Calculated properties

1. PtCu (Pmma): r2SCAN+rVV10 E_form -0.12 eV per atom
2. Sc-Zn compound ScZn3 (P6_3/mmc): DFT (PBEsol) E_form -0.32 eV per atom
3. CdRbSbF6 (P312): r2SCAN+D3(BJ)-ATM (remark: doubtful: it includes the strain energy of another functional's geometry) E_form -2.52 eV per atom
4. Sc3Cd3As3SeS2 (Cm): DFT (LDA) E_form -0.79 eV per atom
5. cesium iridium oxide (CsIrO2) (P-3m1): r2SCAN+D3(BJ)-ATM E_form -0.87 eV per atom
6. HfV3C4 (Pm-3m): PET-OMAD-S (machine-learned potential) E_form -0.52 eV per atom
7. Ti-Bi compound Ti3Bi (P6_3/mmc): DFT (LDA) (remark: doubtful: it includes the strain energy of another functional's geometry) E_form -0.17 eV per atom
8. strontium zinc aluminum germanide (SrZn2AlGe) (I4mm): PBEsol+D3(BJ) E_form -0.36 eV per atom
9. PtCs2Cl2Br2 (Pmm2): PET-OMAD-S (machine-learned potential) E_form -1.34 eV per atom
10. SrZrO2Te (P4mm): hybrid DFT (HSE06) (remark: doubtful: it includes the strain energy of another functional's geometry) E_form -2.74 eV per atom
11. lutetium gallium telluride (Lu2GaTe) (R-3m): PET-MAD-S 1.6 (machine-learned potential) E_form -0.94 eV per atom
12. Ga4In3PAs6 (Cm): DFT (PBEsol) E_form -0.26 eV per atom
13. titanium zinc germanide (Ti2ZnGe) (I4/mmm): DFT (PBEsol) E_form -0.46 eV per atom
14. strontium calcium titanium fluoride (SrCaTi2F10) (C2): DFT (PBEsol) E_form -3.58 eV per atom
15. Co6SiGe2 (P-62m): WC (remark: doubtful: it includes the strain energy of another functional's geometry) E_form -0.20 eV per atom
16. Sc2IrAg (Fm-3m): hybrid DFT (HSE06) (remark: doubtful: it includes the strain energy of another functional's geometry) E_form -0.75 eV per atom
17. yttrium indium selenide (YInSe2) (R3m): r2SCAN+rVV10+SOC E_form -1.49 eV per atom
18. scandium hafnium nitride (Sc2HfN) (Immm): WC (remark: doubtful: it includes the strain energy of another functional's geometry) E_form -1.11 eV per atom
19. Sb4S3SeTe2 (R3m): DFT (LDA) (remark: doubtful: it includes the strain energy of another functional's geometry) E_form -0.22 eV per atom
20. Cd2MgSSe2 (Immm): optB88-vdW (remark: doubtful: it includes the strain energy of another functional's geometry) E_form -0.83 eV per atom
21. AgBSSe (I2_12_12_1): DFT (PBEsol) E_form -0.18 eV per atom
22. Pb2BO3Br (P321): mBEEF E_form -1.81 eV per atom
23. Nb-Ru-Al compound Nb3Ru4Al (Cmmm): hybrid DFT (HSE06) (remark: doubtful: it includes the strain energy of another functional's geometry) E_form -0.59 eV per atom
24. AgRbSeTe2 (C2/c): r2SCAN+SOC E_form -0.45 eV per atom
25. Pt-In compound Pt3In (P6_3/mmc): MS-PBEl (remark: doubtful: it includes the strain energy of another functional's geometry) E_form -0.31 eV per atom
26. AlYCO (P6_3mc): DFT (LDA) E_form -1.81 eV per atom
27. strontium lead copper oxide (SrPbCu4O4) (I-4m2): MACE-MPA-0 (machine-learned potential) E_form -1.12 eV per atom
28. BaIn2Te4 (Cccm): MS-B86bl (remark: doubtful: it includes the strain energy of another functional's geometry) E_form -0.83 eV per atom
29. hafnium gallium sulfide (HfGaS) (P4/nmm): DFT (r2SCAN) E_form -1.15 eV per atom
30. titanium niobium carbide (TiNbC) (R-3m): rev-vdW-DF2 E_form -0.61 eV per atom
31. Re-Al-Pb compound ReAlPb (P4/nmm): AM05 (remark: doubtful: it includes the strain energy of another functional's geometry) E_form 0.26 eV per atom
32. Ti-V-Sn compound Ti2VSn (P4/mmm): DFT (PBEsol) E_form -0.27 eV per atom